DFT results

| crystal | space group | functional | E_f [eV/atom] | experiment |
|---|---|---|---|---|
| rock-salt CaTe | Fm-3m | DFT (PBEsol) | -1.66 | formation enthalpy -65 kcal/mol (NaCl type, 298 K) |